Formula, System, Theory, Remark, Result
clean (100)-oriented TiN surface, "reaction [C4H9O3P]H* + MoCl5 → [C4H9O3P]MoCl4* + HCl at a full inhibitor layer of butylphosphonic acid (bound by BuPO3H2 → PC4H10O3* + ½ H2; 5.6 per nm²), less one molecule per cell,, 1.78 nm² of surface per supercell", optB88-vdW//r2SCAN+rVV10, not checked against measurements; other bonds change too; the separated products may be too high, reaction energy (from the separated reactants to the separated products) -0.69 eV
reaction Ru(C2H5)Cp(CO)* → Ru(C2H5)(Cp)* + CO* on Ru(10-11), -, r2SCAN+rVV10//rev-vdW-DF2, this method puts whole depositions too far uphill; a bond is so stretched that an adsorbate may be little more than its pieces, reaction energy (each species adsorbed separately) 0.05 eV
COOH* → CO* + OH* on Si-terminated Mo3Si(110), -, RPBE//rev-vdW-DF2, not checked against measurements, reaction energy (each species adsorbed separately) -1.26 eV
SiHOC(CH3)(CHC(CH3)(O))(a) fragmentation to SiOC(CH3)(CHC(CH3)(O))(a) + H(a) on (110)-oriented CsCl-type RuSi with Ru and Si in the terminating layer, -, RPBE//rev-vdW-DF2, not checked against measurements, reaction energy (each species adsorbed separately) -0.19 eV
"methylated a-SiO2 representing SiOCH, with surface densities of 2.8 nm⁻² for Si-CH3 and 1.4 nm⁻² for OH", "reaction [C4H9O3P]H* + HfCl4 → [C4H9O3P]HfCl3* + HCl at a full inhibitor layer of butylphosphonic acid (bound by BuPO3H2 + OH* → PC4H10O3* + H2O; 0.7 per nm²), 1.45 nm² of surface per supercell", ωB97M-V//r2SCAN+rVV10, not checked against measurements; a chelated product may be lower; one patch of a glass that a learned potential made; the slab may have a lower form, reaction energy (from the separated reactants to the separated products) -0.38 eV
a-SiOCN containing 11 at.% H (Si40O40N18C10H14 cell), "reaction Si-C + HF → Si-F + H-C of one molecule with one Si-C bond, minimum over the sampled bonds of this type", rev-vdW-DF2 on r2SCAN+rVV10 geometries, the same calculation in r2SCAN+rVV10 missed its lab check on reaction energies; the glass is a bond-switching model, "reaction energy (from the free gas and the empty glass, negative if favourable) -2.94 eV"
amorphous Ta2O5 with 4.7 OH per nm², "reaction MoO2Br2 → MoO2Br* + Br*, 1.27 nm² cell", r2SCAN+rVV10, not checked against measurements; one patch of a glass that a learned potential made; other bonds change too; the slab has a lower form, "reaction energy (from the separated reactants to the adsorbed products, with the surface annealed) -2.01 eV"
"H-covered Si(110) surface, apart from the reacting sites", "reaction Ge2H6(g) → GeH3* + GeH3* (dissociative adsorption; GeH3 goes to the Si atom and GeH3 to the Ge atom) at two bonded surface atoms (bare Si and bare Ge), slab model with a 1.25 nm² lateral cell", HSE06-D3(BJ)//r2SCAN+rVV10, not checked against measurements; other bonds change too; the product isn't quite the equation's, reaction energy (from the separated reactants to the product) -1.10 eV
the reaction (CH3)2NNH2* → CH3N(CH2)NH2* + H* on Rh(111), -, r2SCAN+rVV10//rev-vdW-DF2, not checked against measurements; the slab's lower magnetic state isn't used, reaction energy (each species adsorbed separately) -0.35 eV
amorphous Si4O5N2, "reaction Si-N + NH3 → Si-NH2 + H-N of one molecule with one Si-N bond, at one 1.71 Å bond picked as typical, with the attacked Si bonded to 4 N, and the leaving N to 3 Si at angles of 113° and 129° to the bond", rev-vdW-DF2 on r2SCAN+rVV10 geometries, the same calculation in r2SCAN+rVV10 missed its lab check on reaction energies; a learned potential made the glass; other bonds change too; the attacked bond doesn't fully break, "reaction energy (from the free gas and the empty glass, negative if favourable) 2.07 eV"
ALD surface step Al(N(CH3)2)Cl2* → AlCl2* + N(CH3)2* on the Al/Sc-terminated Al3Sc(111) slab, -, rev-vdW-DF2, this method puts whole depositions too far uphill, reaction energy (each species adsorbed separately) 0.38 eV
surface step CCN* ⟶ CN* + C* on the silicon-terminated (112) facet of tetragonal WSi2, -, RPBE//rev-vdW-DF2, not checked against measurements; the surface itself rearranges, reaction energy (each species adsorbed separately) 0.67 eV
"loss of a C atom from CHC* to the Co/Si-terminated CoSi(100) surface, leaving CH* + C*", -, r2SCAN+rVV10//rev-vdW-DF2, not checked against measurements; the surface itself rearranges; the slab's lower magnetic state isn't used, reaction energy (each species adsorbed separately) 0.52 eV
SiF2I_ads → SiFI_ads + F_ads on silicon-terminated NbSi2(10-12), -, RPBE//rev-vdW-DF2, not checked against measurements, reaction energy (each species adsorbed separately) 0.39 eV
AlI(ad) + H(ad) → Al(ad) + HI(ad) on Al/Ni-terminated NiAl(110), -, optB88-vdW//rev-vdW-DF2, this method puts whole depositions too far uphill, reaction energy (each species adsorbed separately) 2.01 eV
the reaction Mo(N(CH3)2)(NH3)* → Mo(N(CH3)2)* + NH3* on Mo/N-terminated β-Mo2N(001), -, optB88-vdW//rev-vdW-DF2, this method puts whole depositions too far uphill; the program warned about an electronic state, reaction energy (each species adsorbed separately) 0.07 eV
vitreous ZrO2, "reaction Zr-O + HCl → Zr-Cl + H-O of one molecule with one Zr-O bond, for one 2 Å Zr–O bond chosen for its low-energy transition state, attacked Zr coordinated by 6 O, leaving O by 2 Zr, Zr–O–Zr angle 146°", rev-vdW-DF2 on r2SCAN+rVV10 geometries, the same calculation in r2SCAN+rVV10 missed its lab check on reaction energies; a learned potential made the glass; other bonds change too; the search is unsure in glasses with a metal; the molecule falls apart with next to no barrier; the attacked bond doesn't fully break, "reaction energy (from the free gas and the empty glass, negative if favourable) -0.29 eV"
organosilicate glass (SiCOH) with one methyl group to three Si (modelled as Si30C10O55H30), "reaction Si-O + HCl → Si-Cl + H-O of one molecule with one Si-O bond, at one 1.62 Å bond picked as typical, with the attacked Si bonded to 4 O, and the leaving O to 2 Si at an angle of 137° to the bond", rev-vdW-DF2 on r2SCAN+rVV10 geometries, the same calculation in r2SCAN+rVV10 missed its lab check on reaction energies; the glass is a bond-switching model, "reaction energy (from the free gas and the empty glass, negative if favourable) 1.15 eV"
clean Co(0001), "reaction Ru(EtCp)(NC4H4) → Ru(EtCp)* + NC4H4* (Ru(EtCp)(NC4H4) = (ethylcyclopentadienyl)(pyrrolyl)ruthenium), 0.84 nm² of surface per supercell", RPBE//r2SCAN+rVV10, not checked against measurements, reaction energy (from the separated reactants to the adsorbed products) 0.37 eV
surface reaction CH2CHCH* → CH2CHC* + H* on the Si-terminated PtSi(011) surface (axes b < a < c), -, optB88-vdW//rev-vdW-DF2, not checked against measurements, reaction energy (each species adsorbed separately) 1.13 eV
amorphous Al2O3 with 7.2 OH per nm², "reaction O-H* + Ta(NMe2)5 → O-Ta(NMe2)4* + HNMe2 (Ta(NMe2)5 = pentakis(dimethylamido)tantalum), 1.11 nm² cell", ωB97M-V//r2SCAN+rVV10, not checked against measurements; one patch of a glass that a learned potential made; other bonds change too; the slab has a lower form, reaction energy (from the separated reactants to the adsorbed products) -2.45 eV; reaction energy (from the separated reactants to the separated products) -1.48 eV; desorption energy of the gaseous product 0.97 eV
the reaction CH2CCHCC* → CHCCHCC* + H* on Sc/Si-terminated ScSi(010) (axes c < a < b), -, rev-vdW-DF2, not checked against measurements, reaction energy (each species adsorbed separately) 0.14 eV
organosilicate glass (SiCOH) with CH2 as a quarter of its bridges (modelled as Si32C16O48H32), "reaction Si-O + NH3 → Si-NH2 + H-O of one molecule with one Si-O bond, at one 1.62 Å bond picked as typical, with the attacked Si bonded to 4 O, and the leaving O to 2 Si at an angle of 136° to the bond", PBE0-D3(BJ) on r2SCAN+rVV10 geometries, the same calculation in r2SCAN+rVV10 missed its lab check on reaction energies; the glass is a bond-switching model, "reaction energy (from the free gas and the empty glass, negative if favourable) 1.22 eV"
clean Mo(110), "reaction Ru(EtCp)(dmpd) → Ru(dmpd)* + EtCp* (Ru(EtCp)(dmpd) = (2,4-dimethylpentadienyl)(ethylcyclopentadienyl)ruthenium), 1.12 nm² of surface per supercell", rev-vdW-DF2//r2SCAN+rVV10, not checked against measurements, reaction energy (from the separated reactants to the adsorbed products) -3.90 eV
reaction W((CH3)3CN)(N(CH3)2)2* → W(N(CH3)2)2* + (CH3)3CN* on W(110), -, optB88-vdW//rev-vdW-DF2, this method puts whole depositions too far uphill, reaction energy (each species adsorbed separately) -1.21 eV
β-Si3N4(0001) with surface group densities of 6.0 nm⁻² (OH) and 6.0 nm⁻² (NH), "reaction O-H* + Ru(acac)3 → O-Ru(acac)2* + Hacac (Ru(acac)3 = tris(acetylacetonato)ruthenium), 1.50 nm² of surface per supercell", rev-vdW-DF2//r2SCAN+rVV10, not checked against measurements; the slab has a lower form, reaction energy (from the separated reactants to the adsorbed products) -0.60 eV; reaction energy (from the separated reactants to the separated products) 0.57 eV; desorption energy of the gaseous product 1.18 eV
Si(111):H with one H per top Si, "etch step (*Si)3SiF + F2(g) → (*Si)2SiF2 + *SiF (F2 breaking the Si-Si back bond), periodic surface cell, 1.15 nm² in area", RPBE//r2SCAN+rVV10, not checked against measurements, reaction energy (from the separated reactants to the product) -5.71 eV
clean Pt(111), "etch step ClF3(g) → ClF (on 1 Pt) + 2 F (each on 1 Pt) (ClF3 breaking its Cl-F bond), periodic surface cell, 1.07 nm² in area", r2SCAN+rVV10, not checked against measurements; its electronic state is in doubt, reaction energy (from the separated reactants to the product) -3.47 eV
AlH2(CH3)* → AlH2* + CH3* on Al-terminated Al3Ta(110), -, r2SCAN+rVV10//rev-vdW-DF2, this method puts whole depositions too far uphill, reaction energy (each species adsorbed separately) 0.94 eV
otherwise hydrogen-covered 4H-SiC(11-20), "reaction Cl* + H* → HCl(g) (recombinative desorption) at two bonded surface atoms (Si-Cl and C-H), slab model with a 1.07 nm² lateral cell", HSE06-D3(BJ)//r2SCAN+rVV10, not checked against measurements, reaction energy (to the separated products) 4.14 eV
surface reaction CH3CH(CH)NCHCNC(CH2)CH2* + O* ⟶ CH3CH(C)NCHCNC(CH2)CH2* + OH* on the Ni(111) slab, -, optB88-vdW//rev-vdW-DF2, not checked against measurements, reaction energy (each species adsorbed separately) 0.06 eV
reaction Ir(C2H4)2(Cp)* + H* → Ir(C2H4)2* + CpH* on Ir(211), -, optB88-vdW//rev-vdW-DF2, this method puts whole depositions too far uphill, reaction energy (each species adsorbed separately) -1.81 eV